{"formula": "NiAg₂ intermetallic", "sg": "I4/mmm", "xc": "BEEF-vdW", "remark": "without LO-TO splitting", "highest zone-center phonon [cm⁻¹]": 192}
{"formula": "ordered Mg₀.₇₅Zn₀.₂₅O", "sg": "P3m1", "case": "+0.75% biaxial strain parallel to (0001)", "xc": "HSE06", "calculated band gap [eV]": 3.84}
{"formula": "Pt₂Al₃ intermetallic", "sg": "P3̄m1", "xc": "PBEsol", "density of states within about 0.2 eV of the Fermi level [states/eV per atom]": 0.173, "shear modulus (Hill average) [GPa]": 82.17, "Young's modulus (Hill average) [GPa]": 211.8, "elastic constant C11 [GPa]": 265.6, "elastic constant C12 [GPa]": 116.3, "elastic constant C13 [GPa]": 107.0}
{"formula": "Y₃Al intermetallic", "sg": "Pm3̄m", "xc": "PET-OMAD-S (machine-learned potential)", "remark": "without LO-TO splitting", "highest zone-center phonon [cm⁻¹]": 195}
{"formula": "PdNi2Sn4", "sg": "R-3m", "case": "at 8 GPa", "xc": "r2SCAN", "lowest optical phonon at the zone centre (negative if imaginary) [cm⁻¹]": 91.53}
{"formula": "Ga₃Ag₃S₃Te₂Se", "sg": "P31m", "xc": "rev-vdW-DF2", "remark": "doubtful: it includes the strain energy of another functional's geometry", "formation energy [eV per atom]": -0.14}
{"formula": "ordered In₀.₇₅Ga₀.₂₅N", "sg": "I4̄2m", "xc": "HSE06", "calculated smallest direct gap [eV]": 0.936}
{"formula": "Ti₄Ru₃Al intermetallic", "sg": "Pmmm", "xc": "WC", "density of states within about 0.2 eV of the Fermi level [states/eV per atom]": 0.492}